First-principles data

Calculations on GeAt2 in P63mc with MS2 yield a calculated Eg^dir of 1.290 eV.
With PBE0-1/3, we obtain for Al2Cu4GaInS8 in Amm2, #38 (+2% uniaxial deformation along [100], cell otherwise fixed) a calculated Eg^dir of 3.217 eV.
Calculations on CdMgO6Zn4 in P3, #143 with LDA yield a calculated Eg^dir of 1.002 eV.
With r²SCAN, we obtain for Cu4P3S4 in P-1, #2 (under biaxial strain of -0.8% in the (001) plane) a calculated Eg^dir of 1.448 eV.